HSE06+D3(BJ) predicts that barium selenide (space group Fm-3m) (using the SrSe cell parameters) has a calculated minimum direct energy gap of 2.683 eV. When unstrained BaSe (NaCl structure, Fm-3m) is measured, the smallest direct gap is 3.66 eV (2 K, at X).
RPBE gives SnPd2Li (space group Fm-3m) an enthalpy of formation of -0.62 eV/atom.